Compound, System, Functional, Remark, Substitutional energy [eV]
CuAl2-type AgIn2, "hafnium substituting for indium (Hf_In), 1 in 16", DFT-HSE06, doubtful: it includes the strain energy of another functional's geometry, 0.61